Simulation summary

SiIn (P6<sub>3</sub>mc, hexagonal); DFT (r2SCAN) (remark: doubtful: it includes the strain energy of another functional's geometry); total-energy difference E − E_I-4m2: -0.44 meV per atom
zinc-blende SiGe; GFN1-xTB (tight binding); total-energy difference E − E_I-4m2: -422.3 meV per atom
SiGa (Fm-3m, cubic); SevenNet-0 (machine-learned potential); total-energy difference E − E_I-4m2: -107.8 meV per atom
Li2NiCuO4 (P2/m); DFT (PBE) (remark: doubtful: it includes the strain energy of another functional's geometry); total-energy difference E − E_I-4m2: -18.41 meV per atom
CsAlH4 (Cmc21); PET-MAD-S 1.6 (machine-learned potential); total-energy difference E − E_I-4m2: 28.50 meV per atom